Within rev-vdW-DF2, the surface reaction C2H5* → C2H4* + H* on the Si-terminated IrSi(011) surface (axes b < a < c) is found to have a dTS(C-H), breaking bond of 1.97 Å, a magnitude of the imaginary vibrational wavenumber at the saddle point, slab kept rigid of 142 cm⁻¹, a net Bader charge of the adsorbate at the transition state of -0.25 e and a change in forward activation energy on including zero-point energy of -0.15 eV.

Within RPBE, Mo_{Ni} in fluorite-type nickel disilicide (remark: not checked against measurements) is found to have an elastic dipole P, with Pij = P δij (positive for expansion of the host) of 5.9 eV.

Within r2SCAN+rVV10, the reaction Mo(CO)6 → Mo(CO)5* + CO at a full inhibitor layer of butanoic acid (bound by nPrCOOH + NH2* → C4H7O2* + NH3; 4.3 per nm²) on amorphous Si3N4 with 4.3 NH2 and 4.3 NH per nm² (1.16 nm² cell) (remark: not checked against measurements; its edge-sharing tetrahedra may be unusually reactive; one patch of a glass that a learned potential made; the slab has a lower form) is found to have a transition-state energy relative to the separated reactants of 1.90 eV, a surface reaction barrier starting from the adsorbed state of 2.41 eV, a transition-state energy difference between the inhibited and uninhibited surfaces (inhibited − uninhibited, each at its best site) of 1.36 eV, a reaction energy before product desorption, relative to the separated reactants of 1.87 eV and a ΔE, separated reactants → separated products of 1.62 eV.

N2 adsorbed on Ru(10-11) was studied in detailed balance with unit sticking on optB88-vdW//rev-vdW-DF2 (remark: the same calculation in rev-vdW-DF2 missed its lab check on binding energies), where its desorption rate constant at 200 °C, log10(k/s⁻¹) equals 8.1, its desorption rate constant at 300 °C, log10(k/s⁻¹) equals 9.5 and its desorption rate constant at 400 °C, log10(k/s⁻¹) equals 10.5.

the aqueous equilibrium [Al(H2O)6]³⁺ + C3H6NO2⁻ ⇌ [Al(C3H7NO2)(OH)(H2O)4]²⁺ + H2O (ligand, in any protonation state: L-alaninate) was studied in ωB97M-V/SMD//B3LYP-D4 with 12 explicit outer waters (remark: this method missed its lab check; the method's mean absolute error on like measurements is 1.8 log units), where its log10 of the association constant at 25 °C equals 6.3 and its standard Gibbs free energy of reaction at 25 °C equals -35.9 kJ/mol.

Within r2SCAN + T-matrix and Boltzmann transport, the oxygen monovacancy (V_O) in monoclinic zirconia (P2_1/c) (threefold-coordinated O site, +2 charge state, free-carrier scattering neglected, directionally averaged) (remark: this method missed its lab check on dopants that give free carriers; the defect's scattering is probably a little low; the host's anharmonic force constants fit less well than usual; a lower structure may have been missed; this charge state may not be the stable one) is found to have a defect density required to reduce the lattice thermal conductivity by 10% at room temperature of 5.5e+19 cm⁻³ and a defect density required to reduce the lattice thermal conductivity by 50% at room temperature of 8.9e+20 cm⁻³.

Within HSE06 on r2SCAN geometries, the C primary knock-on atom (PKA) in cubic carbon (Fd-3m) (struck atom bonded to 4 C, 56.3 eV transferred, single event, 184 atoms per cell, 0 K, initial momentum along [-1 -0.48 0.9], 16° off the direction to a bonded atom, C lying 1.5 Å downrange at a lateral offset of 0.4 Å) (remark: not checked against measurements) is found to have a trajectory maximum of E_pot − E_pot(perfect crystal) of 46.39 eV.

Gd-doped polar orthorhombic Hf0.5Zr0.5O2 (Pca2₁) with Gd on 6.25% of cation sites and charge-compensating vacancies on 1.56% of O sites (coherent with the (001) plane of the polar phase at -2% biaxial strain, in its own most stable orientation, one SQS supercell (Hf15Zr15Gd2O63)) was studied in r2SCAN+rVV10 (remark: not checked against measurements), where its energy referenced to the polar Pca21 film equals -23.9 meV per formula unit.

A Ga atom (bonded to 5 O; 3.34 Å from the defect) at interstitial H (charge -1; as H on metal; nearest metals In at 1.8 Å, In at 1.9 Å, Ga at 3.1 Å, Ga at 3.3 Å and In at 3.3 Å) in amorphous In-Ga-Zn oxide (In:Ga:Zn = 10:1:1) was studied in LAK on r2SCAN geometries (remark: such values missed their lab check; a learned potential made the glass; usually not the lowest form at this charge; includes a lasting rearrangement of the glass), where its NQCC C_Q for Ga-71 equals 21.3 MHz.

Within rev-vdW-DF2 with HSE06 band edges, Pb_{Zn} in inverse spinel zinc orthostannate (P4_122) (4c Wyckoff site, 4 O neighbors at an average of 1.99 Å, chemical potentials referenced to the elemental phases (Δμi = 0)) (remark: not checked against measurements) is found to have a defect formation enthalpy with the Fermi energy at midgap of 1.60 eV and a lowest-formation-energy charge state at midgap of 1 e.

P42/nmc tetragonal HfO2, Gd on 6.25% of cation sites, compensating O vacancies on 1.56% of O sites (coherent with the (111) plane of the polar phase at 0% biaxial strain, in its own most stable orientation, one SQS supercell (Hf30Gd2O63)) was studied in DFT-PBEsol (remark: not checked against measurements; the tetragonal cell is distorted, and is tetragonal only on average; 4f levels left out), where its theoretical VBM–CBM gap (counting any defect levels) equals 4.39 eV.

Within r2SCAN with HSE06 band edges, Na_{i} in A-lanthanum oxide (Δμi = 0 for all elements, relative to the elemental phases) (remark: a lower state may be missing; not checked against measurements) is found to have a defect formation enthalpy with the Fermi energy at midgap of 0.58 eV and a lowest-formation-energy charge state at midgap of 1 e.